First-principles data

V4Mn (I4/m) by LDA -> density of states N(E) averaged over approximately EF ± 0.2 eV 1.094 states/eV per atom